ordered CuI$_{0.5}$Cl$_{0.5}$ in P$\bar{4}$m2, tetragonal was studied in GGA-PBEsol (remark: doubtful: the cell and its end members may not have kept one structure), where its energy of mixing ΔE$_{mix}$ (reference states: CuI and CuCl, both in space group F$\bar{4}$3m) equals 26.22 meV atom⁻¹.